{"compound": "dissociative electron attachment to gas-phase TiF(OH)3 yielding Ti(OH)3⁻ + F", "method": "r2SCAN-D4//ωB97X-D3(BJ)", "remark": "not checked against measurements", "thermochemical onset at 0 K [eV]": 5.94}